First-principles data

Formula	System	Functional	Remark	Result
amorphous InGaZnO4 (cooled at 3 K/ps)	O atom (neighbours Zn at 1.86 Å (which has 4 O), In at 2.06 Å (6 O), In at 2.09 Å (6 O)), defect-free, quenched sample 1, 1 eV broadening, energy scale calibrated to ZnO's measured peak	LAK with a full core hole on r²SCAN geometries	such values missed their lab check; a learned potential made the glass	onset of the O K-edge absorption (where the cross-section reaches 0.25 Mb) 531.61 eV; centroid of the O K-edge absorption (over 528 to 548 eV) 538.68 eV; peak energy of the O K-edge absorption (1st of 4 peaks) 533.5 eV; peak energy of the O K-edge absorption (2nd of 4 peaks) 539.6 eV; peak energy of the O K-edge absorption (3rd of 4 peaks) 542.7 eV; peak energy of the O K-edge absorption (4th of 4 peaks) 544.8 eV
a-In–Ga–Zn–O with cation ratio In:Ga:Zn = 3:1:1	O atom (neighbours Zn at 1.91 Å (which has 4 O), In at 2.02 Å (6 O), In at 2.03 Å (6 O)), defect-free, quenched sample 1, 1 eV broadening, energy scale calibrated to ZnO's measured peak	LAK with a full core hole on r²SCAN geometries	such values missed their lab check; a learned potential made the glass	onset of the O K-edge absorption (where the cross-section reaches 0.25 Mb) 531.51 eV; centroid of the O K-edge absorption (over 528 to 548 eV) 538.72 eV; peak energy of the O K-edge absorption (1st of 3 peaks) 534.0 eV; peak energy of the O K-edge absorption (2nd of 3 peaks) 539.9 eV; peak energy of the O K-edge absorption (3rd of 3 peaks) 544.2 eV
a-In–Ga–Zn–O with cation ratio In:Ga:Zn = 5:1:6	O atom (neighbours Zn at 1.93 Å (which has 4 O), In at 2.07 Å (5 O), In at 2.12 Å (5 O)), defect-free, quenched sample 4, 1 eV broadening, energy scale calibrated to ZnO's measured peak	r²SCAN with half a core hole	such values missed their lab check; a learned potential made the glass	onset of the O K-edge absorption (where the cross-section reaches 0.25 Mb) 531.19 eV; centroid of the O K-edge absorption (over 528 to 548 eV) 538.50 eV; peak energy of the O K-edge absorption (1st of 3 peaks) 533.2 eV; peak energy of the O K-edge absorption (2nd of 3 peaks) 538.0 eV; peak energy of the O K-edge absorption (3rd of 3 peaks) 545.6 eV
amorphous indium zinc oxide with an atomic In:Zn ratio of 1:1	O atom (neighbours Zn at 2.00 Å (which has 4 O), Zn at 2.04 Å (4 O), In at 2.11 Å (5 O), In at 2.29 Å (5 O)), defect-free, quenched sample 4, 1 eV broadening, energy scale calibrated to ZnO's measured peak	LAK with a full core hole on r²SCAN geometries	such values missed their lab check; a learned potential made the glass	onset of the O K-edge absorption (where the cross-section reaches 0.25 Mb) 531.51 eV; centroid of the O K-edge absorption (over 528 to 548 eV) 538.34 eV; peak energy of the O K-edge absorption (1st of 3 peaks) 533.3 eV; peak energy of the O K-edge absorption (2nd of 3 peaks) 538.4 eV; peak energy of the O K-edge absorption (3rd of 3 peaks) 540.3 eV
a-In–Ga–Zn–O with cation ratio In:Ga:Zn = 1:2:1	O atom (neighbours Ga at 1.84 Å (which has 4 O), In at 2.14 Å (4 O), In at 2.26 Å (5 O)), defect-free, quenched sample 2, 1 eV broadening, energy scale calibrated to ZnO's measured peak	r²SCAN with a full core hole	such values missed their lab check; a learned potential made the glass	onset of the O K-edge absorption (where the cross-section reaches 0.25 Mb) 532.05 eV; centroid of the O K-edge absorption (over 528 to 548 eV) 538.06 eV; peak energy of the O K-edge absorption (1st of 2 peaks) 533.4 eV; peak energy of the O K-edge absorption (2nd of 2 peaks) 536.4 eV
a-In–Ga–Zn–O with cation ratio In:Ga:Zn = 1:3:6	O atom (neighbours Ga at 1.86 Å (which has 4 O), Zn at 1.95 Å (4 O), In at 2.15 Å (5 O)), defect-free, quenched sample 1, 1 eV broadening, energy scale calibrated to ZnO's measured peak	LAK with a full core hole on r²SCAN geometries	such values missed their lab check; a learned potential made the glass	onset of the O K-edge absorption (where the cross-section reaches 0.25 Mb) 531.52 eV; centroid of the O K-edge absorption (over 528 to 548 eV) 538.54 eV; peak energy of the O K-edge absorption (1st of 4 peaks) 533.4 eV; peak energy of the O K-edge absorption (2nd of 4 peaks) 535.3 eV; peak energy of the O K-edge absorption (3rd of 4 peaks) 537.0 eV; peak energy of the O K-edge absorption (4th of 4 peaks) 543.7 eV
a-In–Ga–Zn–O with cation ratio In:Ga:Zn = 5:1:3	O atom (neighbours Ga at 1.84 Å (which has 4 O), In at 2.09 Å (5 O), In at 2.14 Å (6 O)), defect-free, quenched sample 2, 1 eV broadening, energy scale calibrated to ZnO's measured peak	LAK with a full core hole on r²SCAN geometries	such values missed their lab check; a learned potential made the glass	onset of the O K-edge absorption (where the cross-section reaches 0.25 Mb) 532.23 eV; centroid of the O K-edge absorption (over 528 to 548 eV) 538.02 eV; peak energy of the O K-edge absorption (1st of 3 peaks) 534.2 eV; peak energy of the O K-edge absorption (2nd of 3 peaks) 536.7 eV; peak energy of the O K-edge absorption (3rd of 3 peaks) 539.9 eV
amorphous indium gallium oxide with an atomic In:Ga ratio of 1:1	O atom (of a hydroxyl; neighbours Ga at 1.92 Å (which has 5 O), In at 2.21 Å (6 O), In at 2.52 Å (6 O); H at 0.969 Å; 0.97 Å from the defect) at interstitial H (charge +1; as a hydroxyl; nearest metals Ga at 2.4 Å, In at 2.6 Å, Ga at 2.9 Å, In at 3.0 Å and In at 3.2 Å), 1 eV broadening, energy scale calibrated to ZnO's measured peak	r²SCAN with a full core hole	such values missed their lab check; a learned potential made the glass	onset of the O K-edge absorption (where the cross-section reaches 0.25 Mb) 534.03 eV; centroid of the O K-edge absorption (over 528 to 548 eV) 539.50 eV; peak energy of the O K-edge absorption (1st of 2 peaks) 535.7 eV; peak energy of the O K-edge absorption (2nd of 2 peaks) 539.1 eV
amorphous indium zinc oxide with an atomic In:Zn ratio of 1:3	O atom (neighbours Zn at 1.91 Å (which has 4 O), Zn at 1.93 Å (4 O), Zn at 2.00 Å (4 O), In at 2.11 Å (6 O)), defect-free, quenched sample 3, 1 eV broadening, energy scale calibrated to ZnO's measured peak	r²SCAN with half a core hole	such values missed their lab check; a learned potential made the glass	onset of the O K-edge absorption (where the cross-section reaches 0.25 Mb) 532.13 eV; centroid of the O K-edge absorption (over 528 to 548 eV) 538.77 eV; peak energy of the O K-edge absorption (1st of 2 peaks) 534.2 eV; peak energy of the O K-edge absorption (2nd of 2 peaks) 537.7 eV
a-In–Ga–Zn–O with cation ratio In:Ga:Zn = 2:1:1	O atom (neighbours Ga at 1.84 Å (which has 4 O), Zn at 2.01 Å (4 O), In at 2.10 Å (5 O); 2.46 Å from the defect) at an O vacancy (charge +2; the missing O was bonded to 2 In and 1 Zn; nearest metals In at 2.2 Å, Zn at 2.4 Å, In at 2.4 Å, In at 3.1 Å and Zn at 3.2 Å), 1 eV broadening, energy scale calibrated to ZnO's measured peak	LAK with a full core hole on r²SCAN geometries	such values missed their lab check; a learned potential made the glass	onset of the O K-edge absorption (where the cross-section reaches 0.25 Mb) 531.60 eV; centroid of the O K-edge absorption (over 528 to 548 eV) 538.18 eV; peak energy of the O K-edge absorption (1st of 3 peaks) 535.2 eV; peak energy of the O K-edge absorption (2nd of 3 peaks) 540.3 eV; peak energy of the O K-edge absorption (3rd of 3 peaks) 543.6 eV
a-In–Ga–Zn–O with cation ratio In:Ga:Zn = 1:1:2	O atom (neighbours Zn at 1.89 Å (which has 4 O), Zn at 1.93 Å (4 O), Zn at 2.04 Å (4 O), Zn at 2.40 Å (5 O)), defect-free, quenched sample 2, 1 eV broadening, energy scale calibrated to ZnO's measured peak	r²SCAN with a full core hole	such values missed their lab check; a learned potential made the glass	onset of the O K-edge absorption (where the cross-section reaches 0.25 Mb) 532.01 eV; centroid of the O K-edge absorption (over 528 to 548 eV) 538.48 eV; peak energy of the O K-edge absorption (1st of 2 peaks) 535.3 eV; peak energy of the O K-edge absorption (2nd of 2 peaks) 541.5 eV
a-In–Ga–Zn–O with cation ratio In:Ga:Zn = 2:1:2	O atom (neighbours Ga at 1.79 Å (which has 4 O), Ga at 1.88 Å (3 O), Zn at 2.03 Å (6 O); 2.68 Å from the defect) at an O vacancy (charge 0; the missing O was bonded to 1 In and 2 Ga; nearest metals Ga at 1.2 Å, In at 1.9 Å, Ga at 2.1 Å, Ga at 3.3 Å and Zn at 3.4 Å), 1 eV broadening, energy scale calibrated to ZnO's measured peak	LAK with a full core hole on r²SCAN geometries	such values missed their lab check; a learned potential made the glass; it may ionize in a larger cell	onset of the O K-edge absorption (where the cross-section reaches 0.25 Mb) 532.36 eV; centroid of the O K-edge absorption (over 528 to 548 eV) 538.76 eV; peak energy of the O K-edge absorption (1st of 3 peaks) 535.4 eV; peak energy of the O K-edge absorption (2nd of 3 peaks) 537.5 eV; peak energy of the O K-edge absorption (3rd of 3 peaks) 543.1 eV
amorphous-phase Ga2O3	O atom (neighbours Ga at 1.81 Å (which has 5 O), Ga at 1.90 Å (6 O), Ga at 2.23 Å (5 O)), defect-free, quenched sample 3, 1 eV broadening, energy scale calibrated to ZnO's measured peak	r²SCAN with a full core hole	such values missed their lab check; a learned potential made the glass	onset of the O K-edge absorption (where the cross-section reaches 0.25 Mb) 532.25 eV; centroid of the O K-edge absorption (over 528 to 548 eV) 538.83 eV; peak energy of the O K-edge absorption (1st of 3 peaks) 533.9 eV; peak energy of the O K-edge absorption (2nd of 3 peaks) 537.4 eV; peak energy of the O K-edge absorption (3rd of 3 peaks) 539.7 eV
a-In–Ga–Zn–O with cation ratio In:Ga:Zn = 4:1:1	O atom (neighbours In at 2.06 Å (which has 5 O), In at 2.13 Å (5 O), In at 2.21 Å (5 O), In at 2.45 Å (5 O); 2.4 Å from the defect) at an O vacancy (charge +2; the missing O was bonded to 2 In and 2 Ga; nearest metals Ga at 2.2 Å, In at 2.3 Å, In at 2.5 Å, Ga at 2.8 Å and Zn at 3.3 Å), 1 eV broadening, energy scale calibrated to ZnO's measured peak	r²SCAN with a full core hole	such values missed their lab check; a learned potential made the glass; includes a lasting rearrangement of the glass	onset of the O K-edge absorption (where the cross-section reaches 0.25 Mb) 531.49 eV; centroid of the O K-edge absorption (over 528 to 548 eV) 538.16 eV; peak energy of the O K-edge absorption (1st of 3 peaks) 532.9 eV; peak energy of the O K-edge absorption (2nd of 3 peaks) 535.5 eV; peak energy of the O K-edge absorption (3rd of 3 peaks) 543.3 eV
amorphous In-Ga oxide (In:Ga = 3:1)	O atom (neighbours In at 2.08 Å (which has 4 O), In at 2.09 Å (5 O), In at 2.63 Å (6 O); 3.28 Å from the defect) at an O vacancy (charge 0; the missing O was bonded to 3 In and 1 Ga; nearest metals In at 1.9 Å, In at 2.2 Å, In at 2.5 Å, Ga at 3.1 Å and Ga at 3.5 Å), 1 eV broadening, energy scale calibrated to ZnO's measured peak	LAK with a full core hole on r²SCAN geometries	such values missed their lab check; a learned potential made the glass; it may ionize in a larger cell; includes a lasting rearrangement of the glass	onset of the O K-edge absorption (where the cross-section reaches 0.25 Mb) 529.79 eV; centroid of the O K-edge absorption (over 528 to 548 eV) 537.96 eV; peak energy of the O K-edge absorption (1st of 3 peaks) 532.9 eV; peak energy of the O K-edge absorption (2nd of 3 peaks) 537.5 eV; peak energy of the O K-edge absorption (3rd of 3 peaks) 542.6 eV
a-In–Ga–Zn–O with cation ratio In:Ga:Zn = 1:1:4	O atom (neighbours Zn at 1.95 Å (which has 5 O), Zn at 2.02 Å (4 O), Zn at 2.05 Å (4 O), In at 2.09 Å (5 O)), defect-free, quenched sample 3, 1 eV broadening, energy scale calibrated to ZnO's measured peak	r²SCAN with a full core hole	such values missed their lab check; a learned potential made the glass	onset of the O K-edge absorption (where the cross-section reaches 0.25 Mb) 531.91 eV; centroid of the O K-edge absorption (over 528 to 548 eV) 538.61 eV; peak energy of the O K-edge absorption (1st of 3 peaks) 535.2 eV; peak energy of the O K-edge absorption (2nd of 3 peaks) 542.0 eV; peak energy of the O K-edge absorption (3rd of 3 peaks) 544.8 eV